DFT results

Crystal & Space group & System & Method & Remark & γ_surf [J m-2] \\
\hline
Sr2YSbO6 & P21/c & (010) surface, 8.8 Å film & DFT (PBEsol) & - & 1.26 \\
BaNiGe(100) surface & P4/nmm, #129 & 10.3 Å film & DFT (PBEsol) & - & 0.75 \\
TiMo₂Ga₂(101) surface & P4/mbm, #127 & 9.1 Å film & DFT-LDA & doubtful: it includes the strain energy of another functional's geometry & 2.51 \\
Mn₄CuS₈(001) surface & F-43m, #216 & 9.2 Å film & WC & not the ground state; doubtful: it includes the strain energy of another functional's geometry & 0.51 \\
V₂MoSi(110) surface & Ama2, #40 & 9.6 Å film & DFT (PBEsol) & - & 3.01 \\
CoNiGe(110) surface & Pmc2₁, #26 & 10.0 Å film & DFT (PBEsol) & - & 2.15 \\
Tl₂HfSe₃(010) surface & P2₁/m, #11 & 7.9 Å film & PET-MAD-S 1.6 (machine-learned potential) & - & 0.37 \\
VPd₅Cu₄(110) surface & P4/mmm, #123 & 8.5 Å film & r2SCAN meta-GGA & - & 1.60 \\
MgLuAlO₄(11-20) surface & R3m, #160 & 8.4 Å film & DFT (PBEsol) & - & 1.22 \\
LaY₂In₆(10-10) surface & P6/mmm, #191 & 22.1 Å film & HSE06 hybrid DFT & doubtful: it includes the strain energy of another functional's geometry & 0.70 \\
ScAlN₂(11-20) surface & P3m1, #156 & 6.6 Å film & optB88-vdW & doubtful: it includes the strain energy of another functional's geometry & 1.83 \\
Nb₂In₅(100) surface & P4/mbm, #127 & 15.0 Å film & OFR2 & doubtful: it includes the strain energy of another functional's geometry & 1.40 \\
AuSb(110) surface & Fm-3m, #225 & 6.0 Å film & BEEF-vdW & - & 0.52 \\
Nb5Pd4Au & P4/mmm & (101) surface, 11.1 Å film & r2SCAN+D3(BJ) & doubtful: it includes the strain energy of another functional's geometry & 2.78 \\
Ir₂Si(100) surface & Pnma, #62 & 5.3 Å film & r2SCAN+SOC & doubtful: it includes the strain energy of another functional's geometry & 2.36 \\
ZnHfN₂(110) surface & I-42d, #122 & 9.9 Å film & r2SCAN+D3(BJ)+SOC & doubtful: it includes the strain energy of another functional's geometry & 2.05 \\
TlFeBr₃(010) surface & Pnma, #62 & 7.6 Å film & HISS & doubtful: it includes the strain energy of another functional's geometry & 0.14 \\
In₂ZrF₆(010) surface & C2/m, #12 & 15.5 Å film & DFT-LDA & doubtful: it includes the strain energy of another functional's geometry & 0.18 \\
CsTl₂NbTe₄(100) surface & I-42m, #121 & 8.2 Å film & DFT (PBEsol) & - & 0.16 \\
HoTlS2 & R-3m & (11-20) surface, 4.0 Å film & CHGNet 0.3.0 (machine-learned potential) & not the ground state & 0.37 \\
ZrTi₃N₂(010) surface & Amm2, #38 & 10.4 Å film & r2SCAN+SOC & - & 2.26 \\
Ir5Pt & Cmmm & (010) surface, 5.8 Å film & PET-OMat-S (machine-learned potential) & - & 2.97 \\
Pd₄NiIn₅(110) surface & P4/mmm, #123 & 4.5 Å film & PET-OMat-S (machine-learned potential) & - & 0.78 \\
Sc₆IrAs₂(10-10) surface & P-62m, #189 & 19.0 Å film & HSE12s & doubtful: it includes the strain energy of another functional's geometry & 0.83 \\